| Formula | Space group | Case | Theory | Remark | Result |
|---|---|---|---|---|---|
| PtAl | P2_13, cubic | freestanding [100]-oriented nanowire, 0.48 nm in diameter,, 6 atoms per unit cell, composition Al3Pt3, T = 300 K, transport along the wire axis | PBEsol on rescaled r2SCAN geometries | not checked against measurements; partly reconstructed from the ideal cut | ballistic Landauer conductance 3.00 G₀; ballistic conductance per unit cross-sectional area 1.31 ×10¹⁵ S/m²; conductance per unit cross section relative to bulk in the ballistic limit 6.27; (σ/τ)/(σ/τ)_bulk at equal constant τ 10.7 |
| IrAl | Pm-3m, cubic | slip by 1/2[1-11] on the (110) plane | r2SCAN | not checked against measurements; the energy rises all the way to the end | unstable stacking energy, atoms relaxed only perpendicular to the fault plane 1445 mJ/m²; fraction of the full slip at which the generalized stacking fault energy peaks, relaxed only along the normal 1 |
| CpH adsorbed on bare Ru(0001) | - | adsorbed without dissociation, 0.99/nm² | vdW-DF2 | - | shortest C-Ru bond length between adsorbate and surface 2.31 angstrom |
| polar o-HfO2 with 6.25% of the cations replaced by In and 1.56% of the O sites left vacant as compensation | - | zero stress, single Hf30In2O63 SQS, single domain, axis 1 ∥ long axis, axis 3 ∥ P (fluorite reference) | r2SCAN+rVV10 | not checked against measurements | piezoelectric constant e33 -1.19 C m⁻²; piezoelectric constant e31 -1.38 C m⁻²; piezoelectric constant e32 -1.23 C m⁻²; piezoelectric constant e15 -0.14 C m⁻²; piezoelectric constant e24 0.60 C m⁻² |
| V_O–2F complex near the interface of a-HfO2 on a-In3GaZn2O8 | - | within non-crystalline In3GaZn2O8, 0.5 Å from interface no. 1 | r2SCAN | one site in one model; not checked against measurements | binding energy relative to 2 separated F interstitials 5.4 Å deep in amorphous In3GaZn2O8 (positive for binding), with the Fermi level at the a-In3GaZn2O8 CBM 4.12 eV |
| Cu(111) (clean surface) | - | reaction SiMe2(nOct)(NMe2) → C12H28NSi* + H* (by C-H scission; SiMe2(nOct)(NMe2) = (dimethylamino)dimethyl(octyl)silane), at a gas pressure of 10 Pa, in a 1.48 nm² simulation cell | transition-state theory on optB88-vdW//r2SCAN+rVV10 | r2SCAN+rVV10 missed its lab check on sticking probabilities; crowded by its periodic images | Arrhenius activation energy at 250 °C, relative to the adsorbed state 1.25 eV; common logarithm of the forward reaction rate coefficient (per second, from the adsorbed state) at 250 °C 0.1; log10 of the reverse rate constant in s⁻¹ at 250 °C 6.0; log10 of the reactive uptake coefficient at 250 °C -4.5 |
| IrCuAl2 | Cmme, orthorhombic | r2SCAN-optimized geometry with lattice parameters a < c < b | HSE06 | - | ρλ along the a axis at constant λ 67.4 ×10⁻¹⁶ Ω m²; (ρ₀λ)_b, constant mean free path 95.8 ×10⁻¹⁶ Ω m²; c-axis ρ₀λ figure of merit in the constant-mean-free-path approximation 166 ×10⁻¹⁶ Ω m²; ρ0λ from the directionally averaged conductivity in the constant-mean-free-path approximation 95.8 ×10⁻¹⁶ Ω m² |
| a-HfO2 | - | reaction Hf-O + CH3OH → Hf-OCH3 + H-O of one molecule with one Hf-O bond, breaking one 2.25 Å bond picked to give a low-energy product, where the target Hf has 6 bonds to O and the outgoing O has 3 to Hf, the breaking one meeting the others at 106° and 140° | rev-vdW-DF2 on r2SCAN+rVV10 geometries | the same calculation in r2SCAN+rVV10 missed its lab check on reaction energies; a learned potential made the glass; other bonds change too; the search is unsure in glasses with a metal; the molecule splits at another bond first; the attacked bond doesn't fully break | E(product) − E(empty glass) − E(free molecule) 0.01 eV |
| gas-phase reaction P(NEtMe)3 → P(NHMe)(NEtMe)2 + C2H4 | - | - | ωB97M-V//PBE0-D3(BJ) | not checked against measurements | enthalpy of reaction at 298 K 77.0 kJ/mol; ΔG (298 K, 1 bar) 27 kJ/mol; ΔG (500 K, 1 bar) -9 kJ/mol; ΔG (700 K, 1 bar) -44 kJ/mol |
| reaction Co(tmeda)Cl* → Co(tmeda)* + Cl* on Si-terminated CoSi2(111) | - | tmeda: tetramethylethylenediamine | rev-vdW-DF2 | this method puts whole depositions too far uphill | reaction energy relative to isolated adsorbed species, without coadsorbate interactions -0.38 eV |
| CaF2 | Fm-3m | As on Ca's site | HSE06 | this charge state isn't settled | shortest As–F separation, defect charge -1 2.11 angstrom; off-center distance of the As dopant, charge state -1 1.10 angstrom; shortest As–F separation, defect charge -2 2.13 angstrom; off-center distance of the As dopant, charge state -2 1.01 angstrom; shortest As–F separation, defect charge -3 2.21 angstrom; off-center distance of the As dopant, charge state -3 1.19 angstrom |
| Si-site vacancy at the Os/Si-terminated surface of the CsCl-type OsSi(110) slab | - | ideal bulk termination | PBEsol + transition-state theory with r2SCAN vibrations | the same calculation in r2SCAN missed its lab check on pure metals' adatoms; this ideal face wouldn't be stable in equilibrium | log₁₀(D⊥ / cm² s⁻¹) of the defect at 300 °C, perpendicular to [001] -17.7; log10 of the surface mass-transport diffusivity δD (cm³/s) at 100 °C across [001], stoichiometric crystal -68.4; log10 of the surface mass-transport diffusivity δD (cm³/s) at 300 °C across [001], stoichiometric crystal -47.6; log10 of the surface mass-transport diffusivity δD (cm³/s) at 400 °C across [001], stoichiometric crystal -41.8 |
| Ga in place of one Si atom in the top plane of the Si-terminated TaSi2(10-12) surface | - | - | BEEF-vdW on rescaled rev-vdW-DF2 geometries | the same calculation in rev-vdW-DF2 missed its lab check on pure metals | energy change on replacing one silicon atom with gallium drawn from gaseous GaH3 less 3/2 H2, the removed atom going to solid silicon -1.09 eV; energy of the impurity at this site relative to the same kind of site 4.2 Å deep (negative means more stable here) -0.34 eV |
| bare Mo(110) slab | - | surface Mo atom (bonded to H and 10 Mo; level with the adsorbate-free surface's top heavy atom; one of 4 alike) beside reacted H2Se (split into Se (on Mo) and 2 × H (on Mo)), θ = 0.89 nm⁻² | RPBE ΔSCF on r2SCAN+rVV10 geometries | its lab check passed, but had no case like this; other products may be lower | EB(Mo 3d5/2) (EF = 0, calibrated to one experimental line) 227.73 eV; binding energy offset of the molybdenum 3d5/2 photoemission peak from the substrate's own peak -0.17 eV |
| gas-phase reaction Al(EtCp)Cl2 → Al(CH3)Cl2 + cyclo[C(CH2)CHCHCHCH] | - | - | transition-state theory on r2SCAN-D4//PBE0-D3(BJ) with Lindemann falloff | the same calculation in ωB97M-V missed its lab check on main-group rates; a bond opens before this saddle, over an unknown barrier | upper bound on the rate constant as log10(k/s⁻¹), 300 °C, 100 Pa N2 -3.8 |
| rutile SnO2 | P42/mnm | Si on Sn's site, in its lowest form at each charge | DD-r2SCAN | the supercell may bias an open shell's anisotropy; not checked against measurements | dΔE_f/dε for (001) in-plane biaxial strain (positive in tension), q = +1, εF = 0 at the VBM 132 meV/%; slope of defect formation energy vs. tensile strain, uniaxial stress along [100], charge +1, Fermi level at the valence band edge 26 meV/% |
| amorphous SiO2 with 4.1 OH per nm² | - | etch step (*O)3SiF + CF2(g) → (*O)2SiF-CF2-*O (CF2 inserting into the Si-O back bond), at a site with one Si that starts bonded to F at 1.56, O at 1.61, O at 1.62 and O at 1.63 Å, whose 1.61 Å bond breaks, 1.45 nm² cell | r2SCAN+rVV10 | one patch of a glass that a learned potential made; one site of one small amorphous model; the surface is metastable, as it has a lower form | vacuum-aligned HOMO level of the starting slab -8.03 eV; lowest unoccupied level of the slab relative to the vacuum level before reaction -1.85 eV; transition-state shift in the cell's outward dipole moment, referenced to the surface before the step 0.09 e Å |
| β-gallium(III) oxide | - | Mo_{i} defect | r2SCAN with HSE06 band edges | a lower state may be missing; less sure for a partly filled d or f shell; an unsure finite-size correction; a charge may not be stable; the host's gap may be too narrow | transition level ε(4+/3+) measured from the VBM 2.84 eV; transition level ε(4+/3+) measured down from the CBM 1.36 eV; transition level ε(3+/2+) measured from the VBM 2.94 eV; transition level ε(3+/2+) measured down from the CBM 1.26 eV |
| free pair of neutral phosphorus and platinum atoms | - | lowest state found, impact parameter b = 0, vs. Ecm | scalar-relativistic r2SCAN | not checked against measurements | distance of closest approach at 300 eV 0.820 angstrom; distance of closest approach at 1000 eV 0.584 angstrom; distance of closest approach at 3000 eV 0.4104 angstrom |
| gaseous Al2(OtBu)6 in the saturated vapor over solid Al2(OtBu)6 | - | molecular crystal, space group P-1, 1 formula unit per primitive cell, hypothetical packing copied from the In analogue, an ordered model of a disordered crystal | PBE0-D4//rev-vdW-DF2 | the same calculation in rev-vdW-DF2 missed its lab check on differences between like compounds; melting and decomposition are ignored; this method overstates metal-organics' vapor pressures, on average over tenfold | mole fraction at T(P_vap = 1 Torr) 1 |
| otherwise H-passivated Si(110) surface | - | reaction SiH3CH3(g) → SiH2CH3* + H* (dissociative adsorption) at two bonded surface atoms (bare Ge and bare Ge), 1.25 nm² supercell | rev-vdW-DF2//r2SCAN+rVV10 | not checked against measurements | adsorption energy before reaction (negative if bound) -0.39 eV; overall reaction energy, from the separated reactants to the product -1.46 eV |
| the C11b MoSi2(110) / 4 atomic planes of bcc Ta(110) / C11b MoSi2(110) junction | - | listed from the bottom up, matched at 3:7:3 surface cells, strained by up to 2.1%, each crystal's close-packed rows turned from the last one's by 6° then 6° | r2SCAN + Landauer transport | this method missed its lab check on sharp joins of pure metals; an idealized interface; sensitive to the cell, as the crystal has few channels | RA 10.3 fΩ m²; average probability of electron reflection 55.1 %; Landauer conductance per unit cross-sectional area 0.05328 ×10¹⁵ S/m² |
| added Sn atom in a-SiCN:H (H content 39 at.%) | - | charge state 0, averaged over cells | r2SCAN | the glass is a bond-switching model; an electronic state is unsure | QTAIM charge of Sn at the transition state of migration 0.44 e; M_tot at the migration TS 0.5 μB; shortest interatomic distance to Sn at the migration transition state 2.11 angstrom; host strain energy at the saddle point of the hop 2.75 eV |
| polar o-phase (Pca21) ZrO2 (010) film with 6 layers of metal ions and vacuum on both sides | - | polar axis ∥ c, double-sided HCl adsorption at 1 per 27 Å² per face | r2SCAN+rVV10 | not checked against measurements | surface energy (mean of both faces, relative to the crystal and free HCl at 0 K) 0.8 J m-2; excess energy over the bulk monoclinic (P21/c) polymorph and free HCl molecules at 0 K 252.7 meV per cation; bulk energy of the parent phase with respect to monoclinic P21/c bulk 34.8 meV per cation; average adsorption energy E_ads per HCl molecule, referenced to the clean slab (negative if favourable) -2.195 eV |
| electron-attachment-induced AsH3 loss from gas-phase InCl3(AsH3) giving InCl3⁻ | - | - | PBE0-D3(BJ)//ωB97X-D3(BJ) | not checked against measurements | thermodynamic threshold energy at 0 K -1.83 eV |
| amorphous InGaZnO_x (In/Ga/Zn molar ratio 3/1/2) | - | O atom (bonded to 3 In and 1 Zn at 1.91 to 2.27 Å), defect-free quenched configuration #2 | HSE06 on r2SCAN geometries | such values missed their lab check; a learned potential made the glass | ¹⁷O quadrupole coupling constant (C_Q) 2.51 MHz |
| Al(CH3CH(CH2)CH3)2Cl on Al-terminated γ-TiAl(110) | - | - | rev-vdW-DF2 | some starts fell apart, so it may be short-lived | aluminum–chlorine bond length in the adsorbate 2.43 angstrom |
| amorphous silicon oxycarbide with 9% C and no H (modelled as Si42C10O64) | - | one NH3 molecule | transition-state theory on r2SCAN+rVV10 | not checked against measurements; the glass is a bond-switching model; may hold only below about 10^-3 Pa; for the intact gas, which may also react with the glass; uncertain by an order of magnitude or more; a real film may be far more permeable; in some cells a lower path may be missing | decadic logarithm of the gas permeability coefficient in mol/(m s Pa), low-concentration limit, 25 °C, median of 5 model cells -20.8 |
| β-Si3N4(0001) with 6.0 NH2 and 6.0 NH per nm² | - | band of the antisymmetric Si-N stretch of NH bonded to two Si (mixed with the bend of NH bonded to two Si; motion of the slab's own bonds; 9 modes per cell), 1.5 nm² cell | rev-vdW-DF2 | - | average length of the stretching bonds 1.718 angstrom |
| tungsten carbide (WC) | P-6m2, hexagonal | Na impurity, rich conditions defined by equilibrium with the elemental solids or by vacancy formation energies falling to zero, other intermetallic or compound phases disregarded | optB86b-vdW on r2SCAN geometries | not checked against measurements | equilibrium interstitial diffusion activation energy Q in the W-rich limit, measured from its lowest-energy site 6.89 eV; equilibrium interstitial diffusion activation energy Q in the C-rich limit, measured from its lowest-energy site 7.38 eV |
| TiN(001)/a-HfO2/TiN(001) stack | - | O atom (bonded to 3 Hf at 1.95 to 2.19 Å; 2.3 Å from the defect's centre; 3.9 Å into the amorphous HfO2 from the electrode's outer plane) at interstitial O (1.7 Å into the amorphous HfO2 from the electrode's outer plane) in a stack | r2SCAN ΔSCF | atoms' shifts narrowly missed their lab check; one small model of the interface; the stack has a lower, rebuilt form; includes a wider rearrangement of the stack; atoms move off their sites; the oxide's binding energies are probably too high | EB(O 1s) relative to EF, calibrated to one measured peak 530.70 eV |
| wurtzite GaN | P63mc | Os on Ga's site, net spin 1 μB at charge +2 and 0 μB at charge +1 | r2SCAN | such barriers missed their lab check, and real ones can be far lower | electron capture barrier Eb (classical, CCD, initial charge state q = +2) 0.88 eV; Marcus activation energy for electron capture by the defect in charge state +2 0.89 eV; Eb (Marcus), hole capture, q = +1 0.02 eV |